Computed values

PBEsol run on Sr3S2Se (space group P-3m1) finished: static dielectric constant = 11.5
PBEsol run on SrZnOTe (space group P63mc, no. 186), ε_biax = +1.5% in the (10-10) plane finished: static dielectric constant = 12.1
PBEsol run on LiLa2NbO6 (space group P21/c), +1% biaxial strain in the (001) plane finished: static dielectric constant = 36.0
PBEsol run on OsSi4P4 (space group P1), +3% uniaxial strain along [010] finished: static dielectric constant = 18.8